Task: estimate the HISS result for a threefold-coordinated Si atom bonded to two O and one Si near the interface of SiO$_2$ on Si$_{0.75}$Ge$_{0.25}$(110) strained to the in-plane lattice constant of Si (1.4 Å into the amorphous SiO2 from interface 1, total charge -1, reaction: Si-H + H in a bond of the channel → bare Si + H2) (remark: one path at one site in one model; the bonds that change differ from those named; the products have a lower arrangement; the same calculation in HSE06 missed its lab check).
Answer: energy of the final state relative to the neutral dangling bond alone, H2 in the gas and an electron at the conduction edge of Si0.75Ge0.25 0.92 eV